Calculated properties

formula, case, functional, remark, result
H-terminated Si(001)-(2×1) with rebonded SB steps, "reaction BH3(g) + H* → BH2* + H2(g) (exchange with a surface group; the two bonds swap partners) at a surface Si atom that is rebonded to a step, 4.73 nm² cell", r²SCAN+rVV10, not checked against measurements; a higher saddle may lie on the way; the saddle covers only a later part of the step, activation energy from the adsorbed state 0.69 eV; saddle-point energy relative to the separated reactants -0.15 eV
"SiOCH, modeled as methylated amorphous SiO2 with 2.8 Si-CH3 and 1.4 OH per nm²", "reaction O-H* + HfCp2Cl2 → O-Hf(C5H5)Cl2* + CpH (HfCp2Cl2 = dichlorobis(cyclopentadienyl)hafnium), 1.45 nm² cell", optB88-vdW//r²SCAN+rVV10, r2SCAN+rVV10 missed its lab check on barriers; a lower path may exist; one patch of a glass that a learned potential made; the slab may have a lower form, activation barrier from the adsorbed state 1.13 eV; ETS − E(separated reactants) 0.06 eV